Calculated properties

zinc-blende BeS [F-43m] (-2% strain applied along the [001] axis) was studied in GW (G0W0@LDA), where its calculated VBM–CBM gap equals 4.4 eV. Measurements on unstrained BeS (F-43m) find a band gap of 5.5 eV.

Within MS2, trigonal Ta2NbCN2 [P3m1] is found to have a calculated VBM–CBM gap of 0.0 eV.

tetragonal Sr2GaTaO6 [I4/m] ((001) biaxial strain, ε = -1%) was studied in HSE06@PBE, where its calculated VBM–CBM gap equals 6.0 eV.

Within PBE, Ag2InSn [Cmmm] (+1% biaxial strain in the (010) plane) is found to have a calculated VBM–CBM gap of 0.0 eV.